With RPBE, we obtain for the (023) monoclinic Pd₅Ge surface (C2/m) a work function of 4.80 eV.
With r2SCAN+rVV10, against HSE06's band edges, we obtain for bismuth substituting for sulfur in cinnabar (HgS) (P3₂21) a donor ionisation energy (E_C − E_D) of 1.61 eV, a defect acceptor level above the valence band edge of 1.29 eV and a trap depth of the deepest defect level, relative to the nearest band edge of 0.92 eV.
With r²SCAN, we obtain for orthorhombic LaSi₃N₅ (P2₁2₁2₁) a ρ of 4.56 g/cm³, an energy relative to the most stable decomposition products of -12 meV/atom and a cohesive energy E_c of 6.13 eV/atom.
With r²SCAN, we obtain for Ba2Mg3In5 (P-4m2) a magnetic moment of 0.00 Bohr magnetons per atom.
With the study of a defect in HSE06 (with r2SCAN's lattice and size correction), we obtain for O vacancy in Tm2TiO5 (Pnma) (remark: 4f levels left out) an energy distance from the anion vacancy's deepest charge transition level to the closer band edge with the HSE06 hybrid functional of 1.53 eV.
Calculations on Li3TaO4 (P2/c) with r2SCAN+rVV10 yield a rigidity modulus of 67 GPa and an elastic modulus (E) of 165 GPa.
With r2SCAN+rVV10, we obtain for tetragonal Y₂Ni₄GaGe₃ (P-4m2) a bulk elastic modulus of 138 GPa.
With r2SCAN+rVV10, we obtain for LiH5C3O4 (P21/c) a bulk elastic modulus of 19 GPa.